DFT results

Calculations on Sn4CuPt3Ba2 (space group P-4m2) (ε_[001] = +4.5%, uniaxial) with HSE06 (remark: doubtful) yield a strain energy per atom of 11.29 meV/atom.